Computed values

| compound | space group | system | theory | remark | result |
|---|---|---|---|---|---|
| monoclinic InGaZnO4 (IGZO) | P2/m | complex formed by a hafnium substitutional on indium and an oxygen self-interstitial, with its cations ordered, in its lowest form at each charge | DD-r2SCAN | not checked against measurements | lowest principal value of the elastic dipole (positive if it expands the crystal) (charge +1, Fermi level at the valence band top) 5.0 eV; middle principal value of the elastic dipole (positive if it expands the crystal) (charge +1, Fermi level at the valence band top) 7.4 eV; highest principal value of the elastic dipole (positive if it expands the crystal) (charge +1, Fermi level at the valence band top) 20.8 eV |
| W(110) (clean surface) | - | reaction HfCp(NMe2)3 → C11H22HfN3* + H* (by C-H scission; HfCp(NMe2)3 = (cyclopentadienyl)tris(dimethylamido)hafnium) at a full inhibitor layer of trimethoxy(phenyl)silane (bound by SiPh(OMe)3 → SiC9H13O3* + ½ H2; 1.3 per nm²), less one molecule per cell,, 1.48 nm² cell, gas at 10 Pa | transition-state theory on rev-vdW-DF2//r2SCAN+rVV10 | not checked against measurements; a spectator ligand has slipped on or left its metal; an unconfirmed saddle; with estimated vibrations | log10 of the reverse rate constant in s⁻¹ (250 °C) 2.4 |
| tetragonal (P42/nmc) ZrO2 with Gd on 12.5% of the cation sites and compensating vacancies on 3.12% of the O sites | - | clamped to the polar phase's (111) plane at +2% biaxial strain, in its own lowest orientation, one quasi-random Zr28Gd4O62 cell | r²SCAN | not checked against measurements; the tetragonal cell is distorted, and is tetragonal only on average | mean optical permittivity 4.88 |
| zinc-blende BP | F-43m | F on P's site, neutral, F relaxed off the site | PBEsol (partly with r2SCAN force constants) + T-matrix | not checked against measurements; from a small supercell, whose images affect the defect strongly | resonant phonon-scattering frequency 4.2 THz |
| the reaction C2H2* → 2 CH* on Rh(111) precovered with 15.9 Zn per nm² | - | 1.01 nm² cell | rev-vdW-DF2 | this method missed its lab check on clean surfaces' barriers; the saddle has no imaginary mode on a rigid slab; the clean surface's value is doubtful | energy of the transition state less that on the clean surface, both relative to the gas 3.85 eV |
| OH-terminated amorphous Ta2O5 (4.7 OH nm⁻²) | - | reaction HfCp(NMe2)3 → Hf(C5H5)(NMe2)2* + NMe2* (HfCp(NMe2)3 = (cyclopentadienyl)tris(dimethylamido)hafnium), 1.27 nm² cell | rev-vdW-DF2//r2SCAN+rVV10 | r2SCAN+rVV10 missed its lab check on barriers; one patch of a glass that a learned potential made; the slab has a lower form | activation barrier (from the adsorbed state) 0.27 eV; transition-state energy (relative to the separated reactants) -1.42 eV |
| amorphous SiO2 with 4.1 OH per nm² | - | reaction Ru(tmm)(CO)3 → Ru(tmm)(CO)2* + CO (Ru(tmm)(CO)3 = tricarbonyl(trimethylenemethane)ruthenium) at a full inhibitor layer of CF3COOH (bound by CF3COOH + OH* → C2O2F3* + H2O; 3.4 per nm²), 1.45 nm² cell, gas at 10 Pa | transition-state theory on optB88-vdW//r2SCAN+rVV10 | not checked against measurements; an unconfirmed saddle; one patch of a glass that a learned potential made; the separated products may be too high; the slab has a lower form; with estimated vibrations | log10 of the net rate per site in s⁻¹, ignoring competing reactions (150 °C) -18.4; log10 of the net rate per site in s⁻¹, ignoring competing reactions (250 °C) -15.2; log10 of the net rate per site in s⁻¹, ignoring competing reactions (350 °C) -13.0 |
| clean (100)-oriented TiN surface | - | N atom (bonded to 2 C and Ta; N-C 1.44 Å, N-Ta 2.06 Å) of intact adsorbed Ta(NMe2)5, coverage 0.86 per nm² | r2SCAN ΔSCF on r2SCAN+rVV10 geometries | not checked against measurements; the hole is probably overscreened in this small cell; a charge-transfer final state, so the main line may lie higher | core-level N 1s binding-energy shift (relative to N bonded to 2 C and Ta in gaseous Ta(NMe2)5, 1.45, 1.45 and 1.98 Å from its heavy neighbours, after adding the adsorbate-free surface's work function) -2.24 eV; final-state (screening) part of the N 1s shift (relative to N bonded to 2 C and Ta in gaseous Ta(NMe2)5, 1.45, 1.45 and 1.98 Å from its heavy neighbours, after adding the adsorbate-free surface's work function) -1.70 eV |